Computed values

Sr2HfSe4 in Pbca by r2SCAN+rVV10 → ρ_calc 5.46 g/cc, decomposition energy (negative if stable) 79 meV per atom, crystal binding energy relative to isolated atoms 5.00 eV per atom
ordered Hg0.5Cd0.5Se0.4S0.6 in P2, monoclinic by r2SCAN+rVV10 → ρ_calc 6.47 g/cc, decomposition energy (negative if stable) 39 meV per atom, crystal binding energy relative to isolated atoms 2.46 eV per atom
Ti2NbOs2Au2 in I4/mmm by r²SCAN → ρ_calc 14.39 g/cc, decomposition energy (negative if stable) 124 meV per atom, crystal binding energy relative to isolated atoms 5.92 eV per atom, N(E_F) 0.68 per eV per atom
CsAsS3 in Cmce, orthorhombic by r2SCAN+rVV10 → ρ_calc 3.29 g/cc, decomposition energy (negative if stable) 7 meV per atom, crystal binding energy relative to isolated atoms 3.26 eV per atom
LiSbO3 in C2/m by r²SCAN → ρ_calc 5.06 g/cc, crystal binding energy relative to isolated atoms 4.37 eV per atom
BaAl2ZrO6 in C2/c, monoclinic by r²SCAN → ρ_calc 4.43 g/cc, decomposition energy (negative if stable) 38 meV per atom, crystal binding energy relative to isolated atoms 6.62 eV per atom
Zr2GeSiAsTe in P4/nmm, tetragonal by r²SCAN → ρ_calc 6.73 g/cc, decomposition energy (negative if stable) 55 meV per atom, crystal binding energy relative to isolated atoms 5.02 eV per atom, N(E_F) 0.29 per eV per atom
YNb3Se6 in P6322, hexagonal by r²SCAN → ρ_calc 6.10 g/cc, decomposition energy (negative if stable) -10 meV per atom, crystal binding energy relative to isolated atoms 5.20 eV per atom
Hf3Sn2B4 in P-6m2, hexagonal by GGA-PBEsol → ρ_calc 10.76 g/cc, decomposition energy (negative if stable) 46 meV per atom, N(E_F) 0.16 per eV per atom
KSc3O5 in C2/m, monoclinic by r2SCAN+rVV10 → ρ_calc 3.27 g/cc, decomposition energy (negative if stable) 82 meV per atom, crystal binding energy relative to isolated atoms 6.55 eV per atom
Tl2Ga2SiSe6 in I4/mcm by r2SCAN+rVV10 → ρ_calc 5.84 g/cc, decomposition energy (negative if stable) -5 meV per atom, crystal binding energy relative to isolated atoms 3.53 eV per atom
YZrN2 in P4/nmm by r²SCAN → ρ_calc 6.53 g/cc, crystal binding energy relative to isolated atoms 6.78 eV per atom, N(E_F) 0.225 per eV per atom
ScMgGe2 in Cmcm by r²SCAN → ρ_calc 4.56 g/cc, decomposition energy (negative if stable) 189 meV per atom, crystal binding energy relative to isolated atoms 3.76 eV per atom, N(E_F) 0.34 per eV per atom
Rb6Fe6SnSi17O48 in P1 by r2SCAN+U → ρ_calc 3.07 g/cc, decomposition energy (negative if stable) 25 meV per atom
CsPtIr2Te6 in P-31m, trigonal by r2SCAN+rVV10 → ρ_calc 6.79 g/cc, decomposition energy (negative if stable) 70 meV per atom, crystal binding energy relative to isolated atoms 4.17 eV per atom, N(E_F) 0.49 per eV per atom
Hf5Os8Ga5 in Cmmm, orthorhombic by r²SCAN → ρ_calc 16.23 g/cc, crystal binding energy relative to isolated atoms 6.67 eV per atom, N(E_F) 0.24 per eV per atom
Ba2Ni2GaP in Cmc21 by r²SCAN → ρ_calc 5.67 g/cc, decomposition energy (negative if stable) 27 meV per atom, crystal binding energy relative to isolated atoms 3.95 eV per atom, N(E_F) 0.77 per eV per atom
Zn4ScTe6 in C2/m, monoclinic by r2SCAN+rVV10 → ρ_calc 5.61 g/cc, crystal binding energy relative to isolated atoms 3.02 eV per atom
NaRhIrP in Cmcm, orthorhombic by GGA-PBEsol → ρ_calc 8.73 g/cc, decomposition energy (negative if stable) 200 meV per atom, N(E_F) 0.59 per eV per atom
TiBeC in P63/mmc by r²SCAN → ρ_calc 4.42 g/cc, decomposition energy (negative if stable) 42 meV per atom, crystal binding energy relative to isolated atoms 6.00 eV per atom, N(E_F) 0.14 per eV per atom
Li17Th2Bi5Te5 in P3m1, trigonal by r2SCAN+rVV10 → ρ_calc 5.24 g/cc, decomposition energy (negative if stable) 69 meV per atom, crystal binding energy relative to isolated atoms 3.13 eV per atom
Ta5S2 in I4/mmm, tetragonal by r²SCAN → ρ_calc 13.24 g/cc, crystal binding energy relative to isolated atoms 7.12 eV per atom, N(E_F) 0.442 per eV per atom
Ti18S19 in Cm, monoclinic by r²SCAN → ρ_calc 4.37 g/cc, decomposition energy (negative if stable) 29 meV per atom, crystal binding energy relative to isolated atoms 5.42 eV per atom, N(E_F) 0.16 per eV per atom
K5Tl(CN2)3 in P1 by r²SCAN → ρ_calc 3.14 g/cc, decomposition energy (negative if stable) 25 meV per atom, crystal binding energy relative to isolated atoms 4.34 eV per atom